First-principles data

HSE06@PBE predicts that a (110) slab of SnS (stannous sulfide) (#62) (7.5 Å thin film) has a calculated minimum direct energy gap of 1.635 eV. When bulk SnS (orthorhombic, Pnma) is measured, the smallest direct gap is 1.3 eV (approximate).
MS2 gives a neutral Ge-on-Sn antisite (GeSn) (site 1 of 4) in Sn$_{4}$Ge$_{7}$Si (#156) (36-atom cell, μ$_{i}$ = μ$_{i}$(pure element)) (remark: doubtful: it includes the strain energy of another functional's geometry) a formation energy of -0.07 eV.